Calculated properties

## monoclinic TaTe2 (C2/m, no. 12), (100) biaxial strain, ε = +3%
MS-PBEl results
density of states within about 0.2 eV of the Fermi level: 0.397 states/eV per atom

## Ti2NbSiGe5 (C2)
HSE03 results
density of states within about 0.2 eV of the Fermi level: 0.277 states/eV per atom

## bcc Fe (Im-3m, no. 229)
PBEsol+SOC results
density of states within about 0.2 eV of the Fermi level: 0.949 states/eV per atom
largest spin moment on one atom: 2.071 μB
largest orbital moment on one atom, in size: 0.044 μB
experiment: ordered moment 2.2 μB (for Fe, polarized neutron diffraction)

## orthorhombic Fe3C2 (Cmcm, no. 63)
rev-vdW-DF2 results
density of states within about 0.2 eV of the Fermi level: 0.664 states/eV per atom
spin polarisation near the Fermi level: -53.11 %
largest spin moment on one atom: 1.632 μB

## cubic UNi4Zn (F-43m, no. 216)
hybrid DFT (HSE06) results
density of states within about 0.2 eV of the Fermi level: 0.600 states/eV per atom

## ZrGe2 (P4/nmm)
DFT (LDA) results
density of states within about 0.2 eV of the Fermi level: 0.852 states/eV per atom

## Hf4Ru3Zn (P4/mmm), on the lattice of Hf4Fe3Zn
DFT (PBEsol) results
density of states within about 0.2 eV of the Fermi level: 0.253 states/eV per atom
shear modulus (Hill average): 111.0 GPa
Young's modulus (Hill average): 290.1 GPa
elastic constant C11: 433.8 GPa
elastic constant C12: 171.1 GPa
elastic constant C13: 178.1 GPa

## rhombohedral SbBSe (R-3m, no. 166)
r²SCAN-L results
density of states within about 0.2 eV of the Fermi level: 0.135 states/eV per atom

## tetragonal Zn2InBi2 (I4/mmm, no. 139), constrained to the Zn2InSb2 lattice
r²SCAN+SOC results
density of states within about 0.2 eV of the Fermi level: 0.337 states/eV per atom

## monoclinic Cs4InCuAs2 (C2/m, no. 12)
hybrid DFT (HSE06) results
density of states within about 0.2 eV of the Fermi level: 0.658 states/eV per atom

## Mn2NiAl3 (P4/mmm)
LAK results
density of states within about 0.2 eV of the Fermi level: 0.441 states/eV per atom
spin polarisation near the Fermi level: -8.30 %
largest spin moment on one atom: 2.809 μB

## Mn2S3 (R-3c)
hybrid DFT (HSE06) results
density of states within about 0.2 eV of the Fermi level: 0.351 states/eV per atom
largest spin moment on one atom: 3.485 μB

## V5Tl (Cmmm)
DFT (r2SCAN) results
density of states within about 0.2 eV of the Fermi level: 0.702 states/eV per atom
shear modulus (Hill average): 78.86 GPa
Young's modulus (Hill average): 204.8 GPa
Poisson's ratio (Hill average): 0.299
longitudinal speed of sound in a polycrystal: 5.628 km/s
transverse speed of sound in a polycrystal: 3.016 km/s

## monoclinic Mo5Cr (C2/m, no. 12), -0.5% axial strain in the [010] direction
DFT (PBEsol) results
density of states within about 0.2 eV of the Fermi level: 0.651 states/eV per atom
energy relative to the unstrained cell: 0.514 meV/atom
uniaxial stress, positive in tension: -2.060 GPa

## monoclinic PdSi2 (C2/m, no. 12)
OFR2 results
density of states within about 0.2 eV of the Fermi level: 0.262 states/eV per atom

## rutile MoO2, (110) biaxial strain, ε = +1.5%
DFT (r2SCAN) results
density of states within about 0.2 eV of the Fermi level: 0.203 states/eV per atom
spin polarisation near the Fermi level: 100 %
largest spin moment on one atom: 1.429 μB
energy relative to the unstrained cell: 9.621 meV/atom
mean in-plane stress, positive in tension: 8.748 GPa